crystal; space group; case; observed; theory; remark; hole mass (harmonic mean over directions) [m_e]
MgCd4S4Se; R3m; -; -; DFT-PBEsol; -; 0.359
rhombohedral ordered GaP0.6As0.4; No. 160; -; -; DFT-PBEsol; -; 0.166
Ge3SnTi2O9; P4/mmm; -; -; PBE+U; -; 1.392
ZnSnO2; P4mm; -; -; r2SCAN+rVV10; -; 1.583
21R-silicon carbide; -; (10-10) in-plane biaxial strain of +1.6%, no out-of-plane cell relaxation; unstrained SiC (4H, P63mc): hole mass = 1 m_e (density-of-states); WC; -; 0.657
tetragonal ScCsRb2F6; No. 87; biaxial ε∥ = +2.4%, (110) plane; -; DFT (LDA); doubtful; 2.551
Li2LaBiS4; C2/m; -; -; DFT-PBEsol; doubtful; 0.480
monoclinic ordered Ge0.5Si2.5N4; No. 6; biaxial ε∥ = -1%, (010) plane; -; rev-vdW-DF2; -; 1.011